{"formula": "In-Ga-Zn oxide (amorphous, 2:1:1 metal atomic ratio)", "case": "hydroxyl's H at interstitial H (charge +1)", "xc": "HSE06 on r2SCAN geometries", "remark": "such values missed their lab check, which had only other elements; a learned potential made the glass; some sites aren't minima in HSE06; some sites include a lasting rearrangement of the glass", "size of the quadrupole coupling C_Q of ²H (mean over the 3 sites where its O is bonded to 1 In and 2 Zn) [MHz]": 0.219}
{"formula": "In-Ga-Zn oxide (amorphous, 1:3:2 metal atomic ratio)", "case": "H on metal at interstitial H (charge -1)", "xc": "DFT (r2SCAN)", "remark": "such values missed their lab check, which had only other elements; a learned potential made the glass; some sites aren't minima in HSE06; some sites include a lasting rearrangement of the glass; most sites probably have a lower form", "size of the quadrupole coupling C_Q of ²H (mean over the 9 sites where it's bonded to 1 In and 1 Zn) [MHz]": 0.050, "size of the quadrupole coupling C_Q of ²H (mean over the 4 sites where it's bonded to 2 Zn) [MHz]": 0.067}